## NaI in R-3m, temperature: 200
Boltzmann equation in PET-MAD, on a structure that the potential relaxed and DFT didn't results
off-diagonal fraction κOD/κL at 200 K (phonon Boltzmann transport, MLFF): 6 %
fraction of the scattering of heat-carrying phonons arising from four-phonon (4ph) processes at 200 K in a Boltzmann transport calculation with a machine learning interatomic potential (MLIP): 16 %
thermal-conductivity-weighted median phonon mean free path at 200 K from the BTE with a machine-learning interatomic potential: 18.2 nm

## Ag2LaGaS4 in I222, temperature: 200
Boltzmann equation in PET-MAD, on a structure that the potential relaxed and DFT didn't results
off-diagonal fraction κOD/κL at 200 K (phonon Boltzmann transport, MLFF): 21 %
fraction of the scattering of heat-carrying phonons arising from four-phonon (4ph) processes at 200 K in a Boltzmann transport calculation with a machine learning interatomic potential (MLIP): 18 %
thermal-conductivity-weighted median phonon mean free path at 200 K from the BTE with a machine-learning interatomic potential: 3.4 nm